Calculated properties

| Compound | Symmetry | System | Functional | Remark | Result |
|---|---|---|---|---|---|
| Pt interstitial in a-WN | - | relaxed from the largest voids, mean over sites | DFT (r2SCAN) | not checked against measurements; a learned potential made the glass; the glass settled further at some sites | solution energy relative to bulk Pt 0.84 eV |
| RhAl | Pm-3m | interstitial F, most stable site, F next to 2 Al, F taken from F2 gas | PBEsol on rescaled r2SCAN geometries | not checked against measurements | heat of solution without zero-point correction 1.07 eV; energy of solution corrected for zero-point vibrations using r2SCAN frequencies 1.10 eV |
| Rh interstitial in a-HfO2 | - | charge +1, Fermi level at mid-gap, mean over cells' lowest sites | DD-PBE0 on r2SCAN geometries | not checked against measurements; a learned potential made the glass; the glass settled further in some cells | dissolution energy with respect to a free Rh atom -3.25 eV |
| Nb interstitial in a-Ti42C17N41 | - | relaxed from the largest voids, mean over sites | RPBE on r2SCAN geometries | not checked against measurements; a learned potential made the glass | solution energy relative to bulk Nb -0.69 eV |
| a-SiCN:H (21 at.% H, Si46N32C26H28) | - | one CH4 molecule, at one cell's lowest site, centred 2.3 Å from the nearest atom of the undisturbed glass, closest contact H to H 1.98 Å | r2SCAN on r2SCAN+rVV10 geometries | not checked against measurements; the glass is a bond-switching model; for the intact gas, which may also react with the glass | E_sol (vs. free gas, < 0 if bound) 0.20 eV |
| Al3Sc | Pm-3m | interstitial B, most stable site, B next to 4 Al and 2 Sc, B taken from α-rhombohedral B | RPBE on rescaled r2SCAN geometries | not checked against measurements | heat of solution without zero-point correction 1.43 eV |
| tungsten carbide | P-6m2 | O trapped at a vacancy of W, O next to 5 W and 1 C, host C displaced off the lattice sites, including the vacancy's formation, O taken from O2 gas, removed W referred to the pure element | r2SCAN+rVV10 on rescaled r2SCAN geometries | not checked against measurements | heat of solution without zero-point correction 4.20 eV; energy of solution corrected for zero-point vibrations using r2SCAN frequencies 4.23 eV |
| glassy phosphosilicate network of composition Si32P4O74 with 0.125 P atoms per Si | - | one N2 molecule, at one cell's lowest site, centred 3.25 Å from the nearest atom of the undisturbed glass, closest contact N to O 3.13 Å | r2SCAN on r2SCAN+rVV10 geometries | not checked against measurements; the glass is a bond-switching model | E_sol (vs. free gas, < 0 if bound) -0.08 eV |
| a-SiO2 | - | one NO molecule, at one cell's lowest site, centred 3.19 Å from the nearest atom of the undisturbed glass, closest contact N to O 2.97 Å | rev-vdW-DF2 on r2SCAN+rVV10 geometries | not checked against measurements; a learned potential made the glass; the search can miss sites where the gas takes an electron or reacts | E_sol (vs. free gas, < 0 if bound) -0.31 eV |
| interstitial La in a-Si:H with 10 at.% H | - | charge +3, Fermi level at mid-gap, mean over cells' lowest sites | r2SCAN+rVV10 on r2SCAN geometries | not checked against measurements; a learned potential made the glass; the glass settled further in some cells | solution energy relative to bulk La -1.11 eV; dissolution energy with respect to a free La atom -5.33 eV |
| TaSi2 | P6222 | interstitial Ti | optB86b-vdW on r2SCAN geometries | not checked against measurements | solution energy of Ti relative to bulk Ti 4.37 eV |
| vanadium nitride | P-6m2 | ruthenium-for-vanadium substitution (Ru_V) | DFT (r2SCAN) | not checked against measurements | defect formation energy of dissolved Ru, chemical potentials fixed by bulk Ru and bulk V 3.67 eV |